Computed values

Sc₂LaS₄Cl (P4/mmm, no. 123) was studied in PET-MAD-S 1.6 (machine-learned potential), where its mean atomic volume equals 29 Å³ per atom.
Ga₂InSb₃ (I4̄m2, no. 119) was studied in DFT-PBEsol, where its bulk elastic modulus equals 48 GPa.
rock salt tantalum carbide was studied in AM05, where its bulk elastic modulus equals 354 GPa. In the lab, TaC (Fm-3m) shows a bulk modulus of 330 GPa (298 K, isothermal).
Within DFT-PBE, FeCoB2 (Cc) is found to have a total magnetic moment per atom of 0.3 Bohr magnetons per atom.
Within DFT-PBE, LiAgO (P4/mmm, no. 123) is found to have a mean atomic volume of 12 Å³ per atom.
ScSr2VO6 (P4/mmm) was studied in DFT-PBE, where its formation energy from the elements equals -2.9 eV atom⁻¹.
Y₂LuLaO₆ (Pm, no. 6) (-3% strain applied along the [010] axis) was studied in DFT (LDA) (remark: doubtful), where its directionally averaged hole effective mass (harmonic mean) equals 1.114 m₀.
CrMoO₆ (Amm2, no. 38) (under biaxial strain of +3.6% in the (001) plane) was studied in PBE0, where its theoretical electronic band gap equals 3.0 eV.